According to HSE06, Se (Pm-3m) (at 1.5 GPa) has a calculated band gap E_g of 0.00 eV. Experiment gives Se (P3121) at ambient pressure a band gap of 1.8 eV (0 K).
According to PBEsol, the zirconium titanium chromium nitride Zr2TiCrN4 (No. 74) has a calculated band gap E_g of 0.00 eV.
At the rVV10 level, intermetallic MnMo7 (No. 123) shows a calculated band gap E_g of 0.00 eV.
At the HSE06+D3(BJ) level, the gold chloride AuCl3 (No. 14) shows a calculated band gap E_g of 2.37 eV.
According to HSE06, intermetallic W3Ir2Ni (No. 123) has a calculated band gap E_g of 0.00 eV.
According to evGW0@r2SCAN, HgSiCl6 (No. 148) has a calculated band gap E_g of 3.49 eV.
At the r2SCAN-L level, SiGe (No. 115) (ε_biax = +1% in the (100) plane) shows a calculated band gap E_g of 0.57 eV. Measurements on Si0.5Ge0.5 (alloy, amorphous) find an optical gap of 1.45 eV (film, hydrogenated a-Si,Ge:H, about 50 at.% Ge, glow discharge, Tauc plot).
According to r2SCAN+D4, Bi3SbSeTe5 (No. 160) (ε_biax = +3% in the (0001) plane) has a calculated band gap E_g of 0.40 eV.
At the optB86b-vdW level, ScHfCoNi (F-43m) (+1.12% shear strain between [001] and [110]) shows a calculated band gap E_g of 0.00 eV.
At the sX-LDA level, Br (Cmce) shows a calculated band gap E_g of 1.93 eV.
At the r2SCAN+SOC level, the copper nitride Cu4N (No. 221) (using the Co4N cell parameters) shows a calculated band gap E_g of 0.00 eV.
According to HSE06, intermetallic Pt2NiCo3 (No. 12) has a calculated band gap E_g of 0.00 eV.
At the r2SCAN+rVV10 level, intermetallic Ag5Pd3 (No. 10) shows a calculated band gap E_g of 0.00 eV.
At the r2SCAN+D3(BJ) level, W3Se5Te (Cm) shows a calculated band gap E_g of 1.10 eV.
At the HSE06 level, intermetallic Li2Al (No. 63) shows a calculated band gap E_g of 0.00 eV.
According to LDA, intermetallic Nb2CrFe3 (No. 194) has a calculated band gap E_g of 0.00 eV.
According to HSE06, CuAu-ordered InCuS2 (No. 115) (ε_biax = -1.6% in the (001) plane) has a calculated band gap E_g of 1.29 eV. Experimentally, unstrained InCuS2 (phase not stated) has a band gap of 1.45 eV (photocathode material).
According to HSE06, intermetallic CoRu (No. 164) has a calculated band gap E_g of 0.00 eV.
At the r2SCAN level, LiBSe2 (I-42d) (-1% uniaxial strain along [001]) shows a calculated band gap E_g of 2.36 eV.
At the r2SCAN level, the barium strontium cobalt oxide BaSrCo4O8 (No. 147) (uniaxial strain ε = +3% along [0001]) shows a calculated band gap E_g of 0.00 eV.
According to HISS, the zirconium ruthenium silicide ZrRu5Si4 (No. 123) has a calculated band gap E_g of 0.00 eV.
According to PBEsol+DMFT, Zn2CrS4 (Fmm2) has a calculated band gap E_g of 0.63 eV.
At the r2SCAN level, Ca2GeO4 (Ama2) shows a calculated band gap E_g of 4.16 eV.
According to HSE12s, Sr6In2O (Fm-3m) (+0.5% uniaxial strain along [111]) has a calculated band gap E_g of 0.00 eV.